compound & space group & method & shear modulus G [GPa] & Young's modulus (Y) [GPa] \\
\hline
Al4ZrC4 & #166 & r2SCAN meta-GGA & 137 & 331 \\
ScNi2Al3 & P6/mmm & r2SCAN meta-GGA & 82 & 203 \\
AuAgK2O4 & #71 & r2SCAN meta-GGA & 16 & 42 \\
Zr3S4 & #65 & r2SCAN meta-GGA & 50 & 130 \\
NiMoP2 & #194 & r2SCAN meta-GGA & 116.8 & 293 \\
Sc2B3C & #25 & r²SCAN+rVV10 & 222 & 497 \\
RhZnPb & Pnma & r2SCAN meta-GGA & 39 & 104 \\
TaTiAlO6 & #102 & r2SCAN meta-GGA & 128 & 325 \\